Simulation summary

hexagonal Sr3Co(CN)3 [P63/m]
functional: DFT-r2SCAN
crystal density: 3.78 g cm⁻³
decomposition energy ΔEd (compound minus competing phases): -92 meV atom⁻¹
atomization energy per atom: 5.46 eV per atom

wurtzite BeTe
functional: MPB, on r²SCAN+rVV10 with the gap of HSE06
shortest wavelength with anomalous dispersion in a waveguide: 618 nm

Sr2MgTeO6 [R-3]
functional: DFT-HSE06
calculated band gap: 4.60 eV

rhombohedral TiSe2 [R-3m]
functional: r²SCAN+D4
net spin moment: 0.00 μB/atom

monoclinic Cs3KRe2N6 [C2/m]
functional: DFT-r2SCAN
lattice contribution to the thermal conductivity along a at room temperature (Boltzmann transport, r2SCAN functional): 0.64 W/mK
κ_lat,b (300 K, BTE, r2SCAN): 1.95 W/mK
phonon thermal conductivity along the c axis at room temperature from r2SCAN Boltzmann transport calculations: 0.74 W/mK
mean free path above which phonons carry half of the heat at room temperature (Boltzmann transport, r²SCAN): 10.7 nm
κL (avg., isotopically pure, 300 K, r2SCAN-BTE): 1.11 W/mK
r2SCAN BTE 4ph share of heat-carrying phonon scattering at room temperature: 15.2 %

ε-CoSi, (201) surface, spin-unpolarized
functional: DFT-r2SCAN
surface energy per unit area: 2.27 J/m^2

TiMo3N4 [Fmm2]
functional: DFT-r2SCAN
crystal density: 8.21 g cm⁻³
atomization energy per atom: 5.95 eV per atom
total DOS at the Fermi energy: 0.35 per eV per atom

hexagonal ThBeSi [P63/mmc]
functional: DFT-r2SCAN
bulk modulus: 116 GPa

CoNi2Si6 [Immm]
functional: DFT-r2SCAN
crystal density: 5.01 g cm⁻³
decomposition energy ΔEd (compound minus competing phases): -16 meV atom⁻¹
atomization energy per atom: 5.09 eV per atom
total DOS at the Fermi energy: 0.12 per eV per atom

rhombohedral SnGeTeS [R3m], temperature: 300
functional: r²SCAN+rVV10
maximum directional lattice thermal conductivity at room temperature from the Boltzmann transport equation with r2SCAN: 2.38 W/mK
κL (avg., isotopically pure, 300 K, r2SCAN-BTE): 1.99 W/mK
r2SCAN BTE 4ph share of heat-carrying phonon scattering at room temperature: 8.3 %
mean free path above which phonons carry half of the heat at room temperature (Boltzmann transport, r²SCAN): 11.4 nm
lattice contribution to the thermal conductivity along a at room temperature (Boltzmann transport, r2SCAN functional): 2.38 W/mK
κ_lat,b (300 K, BTE, r2SCAN): 2.38 W/mK

rhombohedral Gd9Ti6NbO28 [R-3m]
functional: DFT-HSE06
calculated band gap: 4.39 eV

trigonal Mo4N2H [P-3m1], (01-11) surface
functional: DFT-r2SCAN
surface energy per unit area: 2.77 J/m^2

cubic W2MoTc [Fm-3m], (211) surface
functional: DFT-PBEsol
WF: 4.40 eV

Al2WO6 [P42/mnm], temperature: 300
functional: DFT-r2SCAN
phonon thermal conductivity along the c axis at room temperature from r2SCAN Boltzmann transport calculations: 12.94 W/mK

tetragonal Cu2S
functional: DFT-HSE06
formation enthalpy: -0.28 eV per atom
observed: Cu2S (phase not stated): formation enthalpy = -79 kJ/mol (298 K)

hexagonal Al3Si9O3N13 [P63/m]
functional: DFT-r2SCAN
optical dielectric constant calculated with r2SCAN: 3.74